First-principles data

In₂Au₂Sb in P3̄m1 was studied in PBEsol (remark: doubtful), where its near-Fermi-level density of states (DOS, window half-width ≈ 0.2 eV) equals 0.388 states/eV per atom.
Mo₂WNb in Imm2 was studied in WC, where its near-Fermi-level density of states (DOS, window half-width ≈ 0.2 eV) equals 0.472 states/eV per atom and its average electron speed at the Fermi level equals 7.319 10⁵ m/s.
Within r2SCAN, CuAsSe in P3̄m1 is found to have a near-Fermi-level density of states (DOS, window half-width ≈ 0.2 eV) of 0.283 states/eV per atom.
PdPt₂Ir in P4/mmm (in the CoPt₂Pd lattice) was studied in r2SCAN (remark: doubtful), where its near-Fermi-level density of states (DOS, window half-width ≈ 0.2 eV) equals 1.566 states/eV per atom.
A15 IrMo₃ was studied in LDA, where its near-Fermi-level density of states (DOS, window half-width ≈ 0.2 eV) equals 1.142 states/eV per atom.
Within HSE06, Pb₂AuNi in P3̄m1 is found to have a near-Fermi-level density of states (DOS, window half-width ≈ 0.2 eV) of 0.464 states/eV per atom and an average electron speed at the Fermi level of 8.597 10⁵ m/s.
CuAsS in P-3m1 (-2.4% biaxial strain in the (10-10) plane) was studied in HISS, where its near-Fermi-level density of states (DOS, window half-width ≈ 0.2 eV) equals 0.163 states/eV per atom, its E_strain equals 8.027 meV per atom and its mean in-plane stress σ_∥ (positive = tensile) equals -3.058 GPa.
Ag₂AuPt in P6̄m2 was studied in HSE06, where its near-Fermi-level density of states (DOS, window half-width ≈ 0.2 eV) equals 0.286 states/eV per atom and its average electron speed at the Fermi level equals 10.90 10⁵ m/s.
PtAg₇ in Fm3̄m (in the Rh₇Pt lattice) was studied in HSE06, where its near-Fermi-level density of states (DOS, window half-width ≈ 0.2 eV) equals 0.168 states/eV per atom.
Within r2SCAN, Ti2MoIr in Fm-3m is found to have a near-Fermi-level density of states (DOS, window half-width ≈ 0.2 eV) of 0.802 states/eV per atom, an average electron speed at the Fermi level of 3.997 10⁵ m/s, a shear modulus (VRH average) of 95.17 GPa, a Hill Young's modulus E_H of 249.8 GPa, a C11 of 385.5 GPa and a C12 of 140.3 GPa.
Within PBEsol, NbHf₂Se₂Te₄ in P3m1 is found to have a near-Fermi-level density of states (DOS, window half-width ≈ 0.2 eV) of 0.393 states/eV per atom.
Within LAK, Ni4N in Pm-3m is found to have a near-Fermi-level density of states (DOS, window half-width ≈ 0.2 eV) of 1.217 states/eV per atom, a spin polarisation in the vicinity of the Fermi level of -72.32 % and a maximum atom-resolved spin moment of 0.953 Bohr magnetons.
Zr₃Mg in I4/mmm (+1.5% biaxial (001) strain at constant perpendicular cell length) was studied in LDA (remark: doubtful: the average over energy may be far from the value at the Fermi level itself, and can even change the other way), where its near-Fermi-level density of states (DOS, window half-width ≈ 0.2 eV) equals 0.883 states/eV per atom.
Ti2Ru3 in I4/mmm was studied in HSE06, where its near-Fermi-level density of states (DOS, window half-width ≈ 0.2 eV) equals 0.417 states/eV per atom.
CuPd₂Pt₃ in P3̄m1 was studied in r²SCAN+SOC, where its near-Fermi-level density of states (DOS, window half-width ≈ 0.2 eV) equals 1.353 states/eV per atom.
W2Mo3 in R-3m was studied in r²SCAN+SOC, where its near-Fermi-level density of states (DOS, window half-width ≈ 0.2 eV) equals 0.477 states/eV per atom.